{"compound": "CsAuO₂H₂", "space_group": "P1, triclinic", "method": "G₀W₀@r2SCAN, before the exciton", "calculated fundamental gap from G0W0 without electron–hole interaction [eV]": 6.15}
{"compound": "Ag₂Ba₂Te₃", "space_group": "R-3m, rhombohedral", "method": "G₀W₀@r2SCAN, before the exciton", "calculated fundamental gap from G0W0 without electron–hole interaction [eV]": 2.33}
{"compound": "AgBa₂F₇", "space_group": "C2/m, monoclinic", "method": "G₀W₀@r2SCAN, before the exciton", "calculated fundamental gap from G0W0 without electron–hole interaction [eV]": 4.19}
{"compound": "Au₃K₃P₂", "space_group": "R-3m, rhombohedral", "method": "G₀W₀@r2SCAN, before the exciton", "calculated fundamental gap from G0W0 without electron–hole interaction [eV]": 1.91}